Formula; System; Method; Result
gas-phase abstraction Rh(C2H4)2(acac) + OH → Rh(CH3C(O)CHC(CH2)O)(C2H4)2 + H2O; acac: acetylacetonate; ωB97X-D3(BJ); "C–H interatomic distance for the bond that reacts in the first reactant 1.10 Å; Mayer bond order of the reacting C-H bond in the first reactant 0.96; q_Hirshfeld(Rh) in the first reactant 0.36 e; Hirshfeld (stockholder) charge on the carbon atom at the site of reaction in the first reactant -0.12 e"
the product complex of the gas-phase reaction SiCl3(CH2CH2CH3) + Si(O)(OSiH3)3 → SiCl3(CH2CHCH3) + Si(OH)(OSiH3)3; "doublet; second reactant: a molecular model of a non-bridging oxygen, which is an Si-O radical; surface modeled: silica"; ωB97X-D3(BJ); "scissile C–H bond distance 5.25 Å; C-H Mayer bond order (bond broken by the reaction) 0.00; r(O–H) for the bond made in the reaction 0.96 Å; O-H Mayer bond order (bond formed by the reaction) 0.92"
oxidative addition (OA) saddle point of the gas-phase reaction RhCl(CO) + CH4 → RhH(CH3)Cl(CO); on the triplet surface; ωB97X-D3(BJ); "C-H distance (breaking bond) 1.90 Å; Mayer bond order for the C-H bond being cleaved 0.19; bond-forming Rh···C distance 2.08 Å; MBO of the forming Rh–C bond 0.84; bond-forming Rh···H distance 1.56 Å; MBO of the forming Rh–H bond 0.77"
entrance-channel complex of the gas-phase Zn(CH3)2 + OH → Zn(CH2)(CH3) + H2O abstraction; doublet state; ωB97X-D3(BJ); "scissile C–H bond distance 1.09 Å; C-H Mayer bond order (bond broken by the reaction) 0.96; r(O–H) for the bond made in the reaction 2.56 Å; O-H Mayer bond order (bond formed by the reaction) 0.00"
gas-phase reaction SiCl3(CH2CH2CH3) + Si(O)(OSiH3)3 → SiCl3(CH2CH2CH2) + Si(OH)(OSiH3)3; "second reactant: a molecular model of a non-bridging oxygen, which is an Si-O radical; surface modeled: silica"; ωB97X-D3(BJ); "C–H interatomic distance for the bond that reacts in the first reactant 1.10 Å; Mayer bond order of the reacting C-H bond in the first reactant 0.97; Hirshfeld (stockholder) charge on the carbon atom at the site of reaction in the first reactant -0.12 e"
gas-phase oxidative addition RhCp(CO) + CH4 → RhH(CH3)Cp(CO); -; ωB97X-D3(BJ); "interatomic distance of the former C–H bond in the product 2.36 Å; Mayer's bond order for the ruptured carbon-hydrogen bond in the reaction product 0.05; length of the new rhodium–carbon bond in the reaction product 2.08 Å; Rh–C Mayer bond order in the product (new bond) 0.96; length of the new rhodium–hydrogen bond in the reaction product 1.54 Å; Rh–H Mayer bond order in the product (new bond) 0.86"
gaseous CH⁻; triplet, anion of: methylidyne; ωB97X-D3(BJ); r(C-H) 1.139 Å
gas-phase abstraction Ir(acac)(CO)2 + OH → Ir(CH3C(O)CHC(CH2)O)(CO)2 + H2O; acac: acetylacetonate; ωB97X-D3(BJ); "C–H interatomic distance for the bond that reacts in the first reactant 1.10 Å; Mayer bond order of the reacting C-H bond in the first reactant 0.95; q_Hirshfeld(Ir) in the first reactant 0.09 e; Hirshfeld (stockholder) charge on the carbon atom at the site of reaction in the first reactant -0.11 e"
gas-phase abstraction Ru(C6H6)(chd) + Cl → Ru(cyclo[CH2CHCHCHCHCH])(C6H6) + HCl; chd: 1,3-cyclohexadiene; ωB97X-D3(BJ); "C–H interatomic distance for the bond that reacts in the first reactant 1.10 Å; Mayer bond order of the reacting C-H bond in the first reactant 0.94; q_Hirshfeld(Ru) in the first reactant 0.32 e; Hirshfeld (stockholder) charge on the carbon atom at the site of reaction in the first reactant -0.08 e"
the transition state of the gas-phase abstraction Ir(EtCp)(chd) + CH3 → Ir(cyclo[C(CH2CH2)CHCHCHCH])(chd) + CH4; "doublet path; chd: 1,3-cyclohexadiene"; ωB97X-D3(BJ); "C-H distance (breaking bond) 1.33 Å; Mayer bond order for the C-H bond being cleaved 0.53; bond-forming C···H distance 1.37 Å; MBO of the forming C–H bond 0.54"
reactant complex of the gas-phase abstraction Ru(C2H5)Cp(CO)2 + H → Ru(CH3CH)Cp(CO)2 + H2; doublet state; ωB97X-D3(BJ); "scissile C–H bond distance 1.10 Å; C-H Mayer bond order (bond broken by the reaction) 0.94; H–H distance (bond formed in the reaction) 3.11 Å; bond order (Mayer) of the H-H bond created by the reaction 0.00"
transition state of the gas-phase abstraction Ti(N(CH3)2)3Cp + H → Ti(CH3NCH2)(N(CH3)2)2Cp + H2; on the doublet potential energy surface; ωB97X-D3(BJ); "C-H distance (breaking bond) 1.21 Å; Mayer bond order for the C-H bond being cleaved 0.71; forming-bond distance r(H–H) 1.19 Å; Mayer bond index of the incipient H–H bond 0.23"
the reactant complex of the gas-phase reaction Ru(C2H5)Cp(CO)2 + Si(O)(OSiH3)3 → Ru(CH3CH)Cp(CO)2 + Si(OH)(OSiH3)3; "doublet; second reactant: a molecular model of a non-bridging oxygen, which is an Si-O radical; surface modeled: silica"; ωB97X-D3(BJ); "scissile C–H bond distance 1.10 Å; C-H Mayer bond order (bond broken by the reaction) 0.91; r(O–H) for the bond made in the reaction 2.33 Å; O-H Mayer bond order (bond formed by the reaction) 0.00"
transition state of the gas-phase abstraction Ni(acac)2 + H → Ni(CH3C(O)CHC(CH2)O)(acac) + H2; "quartet path; acac: acetylacetonate"; ωB97X-D3(BJ); "C-H distance (breaking bond) 1.32 Å; Mayer bond order for the C-H bond being cleaved 0.51; forming-bond distance r(H–H) 0.97 Å; Mayer bond index of the incipient H–H bond 0.48"
transition state of the gas-phase abstraction Ni(dmap)2 + H → Ni(CH3N(CH3)CH2C(CH3)O)(dmap) + H2; "doublet path; dmap: 1-dimethylamino-2-propoxide"; ωB97X-D3(BJ); "C-H distance (breaking bond) 1.16 Å; Mayer bond order for the C-H bond being cleaved 0.79; forming-bond distance r(H–H) 1.40 Å; Mayer bond index of the incipient H–H bond 0.12"
gaseous CH2ClBr; name: bromochloromethane; ωB97X-D3(BJ); "centre-to-ligand C–H distance 1.085 Å; r(C-Cl) 1.759 Å; r(C-Br) 1.924 Å; Br–C–Cl angle 113 °; Br–C–H angle 108 °; Cl–C–H angle 109 °"
reactant complex of the gas-phase abstraction Ru(CH2CHCHCH2)(PhEt) + OH → Ru(cyclo[C(CH2CH2)CHCHCHCHCH])(CH2CHCHCH2) + H2O; "doublet; PhEt: ethylbenzene"; ωB97X-D3(BJ); "scissile C–H bond distance 1.10 Å; C-H Mayer bond order (bond broken by the reaction) 0.96; r(O–H) for the bond made in the reaction 2.92 Å; O-H Mayer bond order (bond formed by the reaction) 0.00"
the transition state of the gas-phase reaction Al(CH3CH(CH3)O)(CH3)2 + Si(O)(OSiH3)3 → Al(CH3CH(CH2)O)(CH3)2 + Si(OH)(OSiH3)3; "doublet path; second reactant: a molecular model of a non-bridging oxygen, which is an Si-O radical; surface modeled: silica"; ωB97X-D3(BJ); "C-H distance (breaking bond) 1.24 Å; Mayer bond order for the C-H bond being cleaved 0.69; bond-forming O···H distance 1.39 Å; MBO of the forming O–H bond 0.25"
gaseous P(CH3)3; -; PBE0-D3(BJ); "C-H bond distance 1.09 Å; P-C bond distance 1.84 Å"
gas-phase abstraction Ni(tmeda)Cl2 + CH3 → Ni(CH3N(CH3)CH2CHN(CH3)CH3)Cl2 + CH4; tmeda: tetramethylethylenediamine; ωB97X-D3(BJ); "C–H interatomic distance for the bond that reacts in the first reactant 1.11 Å; Mayer bond order of the reacting C-H bond in the first reactant 0.93; q_Hirshfeld(Ni) in the first reactant 0.28 e; Hirshfeld (stockholder) charge on the carbon atom at the site of reaction in the first reactant -0.02 e"
reactant complex of the gas-phase abstraction Pt(MeCp)(CH3)3 + NH2 → Pt(cyclo[C(CH2)CHCHCHCH])(CH3)3 + NH3; doublet state; ωB97X-D3(BJ); "scissile C–H bond distance 1.10 Å; C-H Mayer bond order (bond broken by the reaction) 0.96; r(N–H) for the bond made in the reaction 2.72 Å; N-H Mayer bond order (bond formed by the reaction) 0.00"
reactant complex of the gas-phase abstraction Ir(EtCp)(cod) + H → Ir(cyclo[CH2CH2CHCHCH2CHCHCH])(EtCp) + H2; "doublet; cod: 1,5-cyclooctadiene"; ωB97X-D3(BJ); "scissile C–H bond distance 1.11 Å; C-H Mayer bond order (bond broken by the reaction) 0.93; H–H distance (bond formed in the reaction) 5.32 Å; bond order (Mayer) of the H-H bond created by the reaction 0.00"
reactant complex of the gas-phase abstraction Ti(N(CH3)2)4 + CH3 → Ti(CH3NCH2)(N(CH3)2)3 + CH4; doublet state; ωB97X-D3(BJ); "scissile C–H bond distance 1.10 Å; C-H Mayer bond order (bond broken by the reaction) 0.92; r(C–H) for the bond made in the reaction 2.70 Å; C-H Mayer bond order (bond formed by the reaction) 0.02"
gas-phase abstraction Ni(dmap)2 + OH → Ni(CH3N(CH3)CH2CH(CH2)O)(dmap) + H2O; dmap: 1-dimethylamino-2-propoxide; ωB97X-D3(BJ); "C–H interatomic distance for the bond that reacts in the first reactant 1.10 Å; Mayer bond order of the reacting C-H bond in the first reactant 0.96; q_Hirshfeld(Ni) in the first reactant 0.17 e; Hirshfeld (stockholder) charge on the carbon atom at the site of reaction in the first reactant -0.13 e"